Crystal & Functional & Remark & E$_{th}$ (thermochemical, 0 K) [eV] \\
\hline
gas-phase negative-ion formation process NbO + e⁻ → O + Nb⁻ & CCSD(T)//ωB97X-D3(BJ) & not checked against measurements; some of this molecule's thresholds have a large triples correction; an atom's spin-orbit lowering may be too small & 6.90 \\
fragmentation of a free MoI molecule into Mo⁺ + I⁻ by inelastic electron scattering & r2SCAN-D4//ωB97X-D3(BJ) & not checked against measurements & 7.02 \\